We ran OFR2 on SrRh6SiAs3 [P-6m2, No. 187] and found that its density of states within about 0.4 eV of the Fermi level is 0.454 states/eV per atom.
We ran HSE06 hybrid DFT on the (11-20) face of ZrNb2MoN4 [P3m1, No. 156] (film thickness 7.5 Å) and found that its calculated band gap is 0.00 eV.